First-principles data

PBEsol at r²SCAN's lattice gives the C-F pair (C_Si–F_C) in 4H-SiC (4H polytype, charge +3, Cs symmetry, local vibrational mode: the 2nd highest of 2) (remark: may lie within the host's longitudinal optical band) a harmonic wavenumber of 1030 cm-1.
LDA + Kubo-Greenwood on PBEsol geometries gives vacancies created by randomly removing Si atoms in CaSi2 [R-3m, no. 166] (6.1 defects per 100 lattice sites, i.e. 9% of the Si sublattice, static lattice, directionally averaged) (remark: not checked against measurements; over 15% unsure, as the sampled cells differ; the true value may be far higher, owing to localization; functionals differ widely on it) a residual resistivity of 304 μΩ cm and a residual resistivity per defect concentration of 50 μΩ cm per % of sites.
ωB97M-V//ωB97X-D3(BJ) gives the reaction GeH2F⁺(g) → GeH2(g) + F⁺(g) (remark: not checked against measurements) a dissociation energy at 0 K of 13.36 eV.
DFT (PBEsol) predicts that the band of the umbrella of CH3 bonded to N (4 modes per cell) at the reacting site after the step O-H* + SiMe2(NMe2)2 → O-SiMe(NMe2)2* + CH4 on α-cristobalite SiO2(101) with 4.9 single silanols per nm² (1.6 nm² cell) (remark: not checked against measurements; the product may have lower forms; rough, from few k-points) has an infrared intensity (per cell, summed over both in-plane directions) of 11 km/mol.
scalar-relativistic r²SCAN gives an isolated pair of neutral N and O atoms (lowest electronic state found, spin-unrestricted) an expectation value of S² (0.25 Å apart) of 3.75, an expectation value of S² (0.3 Å apart) of 3.75, an expectation value of S² (0.35 Å apart) of 0.75, an expectation value of S² (0.4 Å apart) of 0.75, an expectation value of S² (0.45 Å apart) of 0.75 and an expectation value of S² (0.5 Å apart) of 0.75.
RPBE at r²SCAN's lattice gives the Ge-N pair (Ge_Si–N_i) in diamond cubic Si [Fd-3m, no. 227] (charge +1, Cs symmetry, local vibrational mode: the 2nd highest of 2) a harmonic wavenumber (64-site cell, one k-point) of 814 cm-1.
r2SCAN meta-GGA gives an O atom (bonded to 1 Ga and 3 Zn; 3.78 Å from the defect) at interstitial H (charge +1; as a hydroxyl; nearest metals Zn at 2.5 Å, Zn at 2.6 Å, Zn at 2.6 Å, In at 2.7 Å and In at 3.2 Å) in amorphous InGaZnO4 of low density (5.24 g/cm³) (remark: such values missed their lab check; a learned potential made the glass; includes a lasting rearrangement of the glass) a quadrupole coupling C_Q of ¹⁷O of 2.78 MHz and a field-gradient asymmetry η of 0.88.
PBEsol on r²SCAN+rVV10 geometries gives an isolated slab with 6 metal-atom layers built from bulk ferroelectric Pca21 ZrO2 in the (001) orientation (c-axis polarization, 1×2 cell (53 Å²) containing 1 O vacancy and 2 Al in place of Zr, the dopants in the outermost cation plane on the P− side, with 2 OH⁻ adsorbed on P+ and 2 H⁺ on P−) (remark: the same calculation in r2SCAN+rVV10 missed its lab check; includes a lasting rearrangement of the host; the doped film is only metastable with the dopants in the middle) a segregation energy from the film's middle (negative if favorable) of -0.874 eV per Al.
transition-state theory on HSE06-D3(BJ)//r²SCAN+rVV10 with a ωB97M-V cluster correction predicts that the etch step (*N)SiF3 + HF(g) + H2O(g) → *NH + H2O(g) + SiF4(g) (HF breaking the last Si-N back bond, with H2O as the proton's relay; once the site has reacted with 2 HF; the site also has a dative bond to *NH2) on amorphous Si3N4 with 4.3 NH2 and 4.3 NH per nm² (at the Si that starts bonded to F at 1.61, F at 1.61, F at 1.63, N at 1.72 and N at 2.15 Å, whose 1.72 Å bond breaks, 1.16 nm² cell) (remark: r2SCAN+rVV10 missed its lab check on barriers; a higher saddle may lie on the way; its edge-sharing tetrahedra may be unusually reactive; one patch of a glass that a learned potential made; one site of one small amorphous model; the surface is metastable, as it has a lower form) has a log10 of the rate constant of crossing the barrier in s⁻¹ (from the adsorbed state, 25 °C) of -12.2, a log10 of the rate constant of crossing the barrier in s⁻¹ (from the adsorbed state, 250 °C) of -2.0 and a log10 of the rate constant of crossing the barrier in s⁻¹ (from the adsorbed state, 600 °C) of 3.4.
transition-state theory on rev-vdW-DF2//r²SCAN+rVV10 predicts that the reaction [C2H5O]* + Mo(cht)(CO)3 → [C2H5O]Mo(cht)(CO)2* + CO (Mo(cht)(CO)3 = tricarbonyl(cycloheptatriene)molybdenum) at a full inhibitor layer of ethanol (bound by EtOH + OH* → C2H5O* + H2O; 5.4 per nm²), less one molecule per cell, on amorphous Al2O3 with 7.2 OH per nm² (1.11 nm² cell, gas at 10 Pa) (remark: not checked against measurements; a spectator ligand has slipped on or left its metal; from a constrained structure, not a true saddle; one patch of a glass that a learned potential made; the slab has a lower form; with estimated vibrations) has a log10 of the net rate per site in s⁻¹, ignoring competing reactions (150 °C) of -11.3, a log10 of the net rate per site in s⁻¹, ignoring competing reactions (250 °C) of -9.6 and a log10 of the net rate per site in s⁻¹, ignoring competing reactions (350 °C) of -8.4.
r²SCAN+rVV10 on r²SCAN geometries predicts that cleavage along a (0001) plane decorated with H interstitials in Ru [P6_3/mmc, no. 194] (15.79 H atoms/nm² (1 per primitive in-plane cell), charge-neutral supercell, cleaved between atomic layers 2.13 Å apart) (remark: not checked against measurements) has a relaxed work of separation (both faces together) of 4.16 J/m².
DFT-LDA predicts that zinc blende Al0.67Sc0.33N with Ge on 12.5% of the cation sites and compensating vacancies on 4.17% of the cation sites (stress-free, one quasi-random Al24Sc16Ge6N48 cell) (remark: not checked against measurements) has a lattice constant a of 4.515 Å.